Computed values

Formula	Method	Remark	Energy barrier for passing through the monolayer from its lowest-energy site [eV]
single Sc atom on freestanding 1H-phase MoTe2 monolayer with two Te vacancies on opposite faces at nearest sites	rev-vdW-DF2 on r2SCAN+rVV10 geometries	not checked against measurements; leaving the opening costs more; at its deepest site the atom has taken the place of one Mo, which it pushed off	0.98